DFT results

Calculations on a neutral Te vacancy (6-fold site) in BiSb2Te4 [R-3m] (28-atom supercell) with r2SCAN+D3(BJ) yield a mean radial shift ⟨Δr⟩ of the defect's first neighbours (negative if inward) of -0.558 Å and a maximum host-atom displacement Δr_max of 2.862 Å. Calculations on Cs2NiBrCl5 [I4mm] with r²SCAN yield a cell parameter a of 7.365 Å and a lattice parameter c of 10.03 Å. With r²SCAN, we obtain for a neutral Te vacancy (site 4 of 6) in Mo2STe3 [P3m1] (36-atom cell, from the pure elements) (remark: doubtful: it includes the strain energy of another functional's geometry) a defect formation enthalpy ΔHf of 2.3 eV. With GGA-PBEsol, we obtain for a neutral B interstitial in Ag3GaTe4 [I-42m] (32-atom cell, from the pure elements) a defect formation enthalpy ΔHf of 1.5 eV. Calculations on a neutral Al-on-As antisite in Al4AsSb3 [P3m1] (72-atom cell) with LDA (remark: doubtful: the moment doesn't fit the electron count, so bands are partly filled on this k-mesh) yield a total spin moment per cell of 0.964 μB and a largest atomic spin magnetic moment of 0.056 μB. With MACE-MPA-0 (machine-learned potential), we obtain for Cd2Hg2SeTe3 [P-4m2] an elastic constant C44 of 19.15 GPa and a VRH Poisson's ratio of 0.333. Calculations on a (001)-oriented slab of intermetallic Rh3Ni4 (~12 Å slab cut parallel to {100} of the cubic parent structure, with Co occupying the outermost Rh sites) with HSE yield a vacuum work function of 3.9 eV. Calculations on a neutral Y vacancy (next to 12 Pt and 4 Y) in intermetallic CaY3Pt8 [P3m1] (36-atom supercell) with r²SCAN yield a N(E) within ~0.4 eV of EF of 0.579 states/eV per atom. With r2SCAN+rVV10, we obtain for a neutral Cl vacancy in a sheet of CaO4Cl2 (28-atom supercell) (remark: doubtful) an ionization energy of 4.4 eV. With HSE, we obtain for Hf replacing Ti in intermetallic TiRh4Zn2Al [P4/mmm] (1 of 4 replaced) a N(E) within ~0.4 eV of EF of 0.190 states/eV per atom. Calculations on Ca2RuH6 [Fm-3m] with WC yield a formation energy from the elements of -0.8 eV/atom. With MACE-MPA-0 (machine-learned potential), we obtain for the (100) surface plane of rubidium chromium chloride Rb2CrCl4 [I4/mmm] (d_slab = 9.9 Å) a surface energy per unit area of 0.2 J/m². Calculations on the (010) surface of SnGe4C [Cm] (7.6 Å film) with optB86b-vdW (remark: doubtful: it includes the strain energy of another functional's geometry) yield a surface energy per unit area of 0.9 J/m². With vdW-DF3-opt2, we obtain for IrGaGe2 [Cmcm] (remark: doubtful: it includes the strain energy of another functional's geometry) a formation energy from the elements of -0.2 eV/atom. Calculations on Ba3Sr3BiSb2Cl3 [Cm] with GGA-PBEsol yield a B0 of 22 GPa. With SCAN+rVV10, we obtain for Cr replacing Pt in Cu3Au-type PtCu3 (1 of 8 replaced) (remark: doubtful: the average over energy may be far from the value at the Fermi level itself, and can even change the other way) a N(E) within ~0.4 eV of EF of 0.437 states/eV per atom.